[TeOF6]²⁻(aq) (pentagonal-bipyramidal geometry, singlet state) was studied in B3LYP-D4/C-PCM with no outer waters, where its d_min(Te–F) equals 1.937 Å, its d_max(Te–F) equals 2.024 Å and its length of the terminal Te–oxo bond equals 1.836 Å.